DFT results

HfCr2Al5 in C2/m, Y incorporated on the Hf sublattice (Y_Hf), 1 in 4; DFT (PBEsol) (remark: doubtful: the cells may be in different spin or electronic states, so their differences needn't come from the stated change); substitutional energy: 0.0 eV
Mg3Zn5S5Se3 in Pm, P incorporated on the Se sublattice (P_Se) (site 3 of 3), 1 in 6; DFT (PBEsol); substitutional energy: 2.1 eV
ZnAl2GeN4 in I-42m, Ag incorporated on the Zn sublattice (Ag_Zn), 1 in 5; DFT (r2SCAN); substitutional energy: 3.9 eV
Nb6WCN6 in Cm, P incorporated on the N sublattice (P_N) (site 3 of 6), 1 in 12; hybrid DFT (HSE06); substitutional energy: 2.7 eV
Ru2IrCo3 in Amm2, In substituting for Ru (site 1 of 2), 1 in 12; SevenNet-0 (machine-learned potential); substitutional energy: 0.7 eV
Ti4CoCu3 in P4mm, Mg incorporated on the Ti sublattice (Mg_Ti) (site 1 of 3), 1 in 16; r2SCAN+rVV10; substitutional energy: 0.7 eV
Cu2C3S3 in P-1, Pb incorporated on the S sublattice (Pb_S) (site 1 of 3), 1 in 12; hybrid DFT (HSE06) (remark: doubtful: it includes the strain energy of another functional's geometry); substitutional energy: 1.6 eV
Mg2GeO4 in Fd-3m, Lu incorporated on the Mg sublattice (Lu_Mg), 1 in 8; PBEsol+D3(BJ) (remark: doubtful: it includes the strain energy of another functional's geometry); substitutional energy: 0.4 eV
Hf2CSn in R-3m, Zr incorporated on the Hf sublattice (Zr_Hf), 1 in 14; optB88-vdW (remark: doubtful: it includes the strain energy of another functional's geometry); substitutional energy: -0.1 eV
GaAl3P2Sb2 in Cm, Sn incorporated on the Sb sublattice (Sn_Sb) (site 2 of 2), 1 in 12; PET-MAD-S 1.6 (machine-learned potential); substitutional energy: 1.3 eV
Sr2CuO3 in Immm, Re incorporated on the Sr sublattice (Re_Sr), 1 in 10; DFT (r2SCAN); substitutional energy: 4.6 eV
In2Ga5Sb7 in P1, S incorporated on the Sb sublattice (S_Sb) (site 5 of 7), 1 in 14; PET-MAD-S 1.6 (machine-learned potential); substitutional energy: 0.0 eV
ZrNi6Si4 in P-6m2, Al substituting for Si (6-fold site), 1 in 12; hybrid DFT (HSE06); substitutional energy: 0.3 eV
BaCaFe2O6 in P4/mmm, Sr incorporated on the Ca sublattice (Sr_Ca), 1 in 4; DFT (r2SCAN); substitutional energy: -0.2 eV
InGa2AlSb4 in P-42m, Hg incorporated on the Ga sublattice (Hg_Ga), 1 in 8; DFT (LDA) (remark: doubtful: it includes the strain energy of another functional's geometry); substitutional energy: 0.6 eV
Ti3Al in P63/mmc, Au substituting for Al, 1 in 6; PET-OMAD-S+D3(BJ) (machine-learned potential); substitutional energy: 0.1 eV
Rb7Au5O2 in Immm, F incorporated on the O sublattice (F_O), 1 in 4; DFT (LDA) (remark: doubtful: it includes the strain energy of another functional's geometry); substitutional energy: -0.6 eV
CsTi5Se8 in C2/m, Bi incorporated on the Se sublattice (Bi_Se) (site 3 of 4), 1 in 16; PET-OMAD-S (machine-learned potential); substitutional energy: 2.4 eV
sudovikovite (PtSe2), Ag incorporated on the Pt sublattice (Ag_Pt), 1 in 9; HSE06+D3(BJ) (remark: doubtful: it includes the strain energy of another functional's geometry); substitutional energy: 1.8 eV
rhombohedral Sb, Hf substitutional (Hf_Sb), 1 in 54; hybrid DFT (HSE06) (remark: doubtful: it includes the strain energy of another functional's geometry); substitutional energy: 0.8 eV
ZrCrNi4 in F-43m, Ta incorporated on the Zr sublattice (Ta_Zr), 1 in 4; hybrid DFT (HSE06) (remark: not the ground state; doubtful); substitutional energy: 0.9 eV
C in R-3m, Si substitutional (Si_C) (site 1 of 2), 1 in 64; DFT (LDA) (remark: doubtful: it includes the strain energy of another functional's geometry); substitutional energy: 3.9 eV
kyanite (Al2SiO5) in P-1, Pt substituting for Al (site 4 of 4), 1 in 8; hybrid DFT (HSE06); substitutional energy: 8.5 eV
stannite-type Cu2ZnSnSe4, As incorporated on the Cu sublattice (As_Cu), 1 in 10; hybrid DFT (HSE06) (remark: doubtful); substitutional energy: 3.7 eV